Computed values

In2TeS (space group P4/mmm, #123) by HSE06 => calculated energy band gap 0.00 eV
CdPb4S4Se (space group R3m, #160) by LDA => calculated energy band gap 0.49 eV